Simulation summary

Q: What does DFT (PBEsol) give for Nb3V3Ru2 (space group C2/m) (2 + 2 superlattice)?
A: The computed E_g is 0.00 eV.

Task: estimate the DFT (PBEsol) result for delafossite CuScO2 (space group R-3m).
Answer: formation energy -2.44 eV per atom

Q: What does rMS-RPBEl give for Ti2RhAu3 (space group P4mm)?
A: The formation energy is -0.61 eV per atom.

Task: estimate the SevenNet-0 (machine-learned potential) result for Co2Ni (space group Pnma).
Answer: V/N 10.9 Å3/atom

Q: What does HISS+SOC give for USb2O6 (space group C2/m)?
A: The computed E_g is 3.11 eV.

Task: estimate the PBEsol+DMFT result for Ti2CrCo (space group P4/mmm).
Answer: largest long-lived d-shell local moment in the paramagnetic state 0.491 Bohr magnetons, largest instantaneous d-electron local moment 2.034 Bohr magnetons and m*/m_band 1.409

Q: What does r2SCAN meta-GGA give for VCrW6 (space group Pmmn) (2 + 2 superlattice)?
A: The near-Fermi-level density of states (DOS, window half-width ≈ 0.4 eV) is 0.465 states/eV per atom.

Q: What does N12 give for InBiTeSe (space group R3m) (1 + 1 superlattice)?
A: The bulk modulus is 29 GPa.

Q: What does DFT (PBEsol) give for CoRhIn4 (space group Pmmm) (1 + 1 superlattice)?
A: The V/N is 19.9 Å3/atom.

Task: estimate the WC result for Cr2Mn3In (space group P4/mmm) (remark: doubtful: it includes the strain energy of another functional's geometry).
Answer: formation energy 0.13 eV per atom

Task: estimate the DFT (PBEsol) result for AgAuC2O6 (space group R32) (2 + 2 superlattice).
Answer: computed E_g 0.00 eV

Q: What does r2SCAN meta-GGA give for Sc3AsS2 (space group Immm)?
A: The formation energy is -1.97 eV per atom.